2×1-reconstructed clean Si(001), neutral Te atom on Si's site, periodic surface cell, 2.36 nm²
functional: r2SCAN+rVV10
remark: this method missed its lab check; a structure isn't fully relaxed; may include the trapping of the dopant's carrier
E(layer 2) − E(layer 9): -1.41 eV
sixth-layer segregation energy, referenced to the ninth layer, negative if favourable: -0.35 eV

clean As-terminated Si(001)-(2×1), neutral Bi atom on Si's site, periodic surface cell, 2.36 nm²
functional: rev-vdW-DF2//r2SCAN+rVV10
remark: r2SCAN+rVV10 missed its lab check
E(layer 2) − E(layer 9): -0.78 eV
third-layer segregation energy between the dimer rows, referenced to the ninth layer, negative if favourable: -0.31 eV
segregation energy from the ninth to the fourth atomic layer (between the dimer rows), negative if favourable: -0.24 eV
segregation energy from the ninth to the fourth atomic layer (under a dimer row), negative if favourable: 0.25 eV
sixth-layer segregation energy, referenced to the ninth layer, negative if favourable: -0.01 eV

2×1-reconstructed clean Ge(001), neutral N atom on Ge's site, periodic surface cell, 1.28 nm²
functional: HSE06-D3(BJ)//r2SCAN+rVV10
remark: r2SCAN+rVV10 missed its lab check
E(layer 2) − E(layer 9): -1.14 eV
energy change on moving the atom from the ninth to the third layer, beneath a dimer row: -1.42 eV
segregation energy from the ninth to the fourth atomic layer (between the dimer rows), negative if favourable: 0.10 eV
segregation energy from the ninth to the fourth atomic layer (under a dimer row), negative if favourable: -1.07 eV
sixth-layer segregation energy, referenced to the ninth layer, negative if favourable: -0.14 eV

clean Si(001)-2×1, with its top layer of Ge, neutral Pb atom on Si's site, 2.36 nm² cell
functional: rev-vdW-DF2//r2SCAN+rVV10
remark: r2SCAN+rVV10 missed its lab check
E(layer 2) − E(layer 9): -0.73 eV
third-layer segregation energy between the dimer rows, referenced to the ninth layer, negative if favourable: -0.35 eV
energy change on moving the atom from the ninth to the third layer, beneath a dimer row: -0.35 eV
segregation energy from the ninth to the fourth atomic layer (between the dimer rows), negative if favourable: -0.25 eV
segregation energy from the ninth to the fourth atomic layer (under a dimer row), negative if favourable: -0.06 eV
sixth-layer segregation energy, referenced to the ninth layer, negative if favourable: -0.04 eV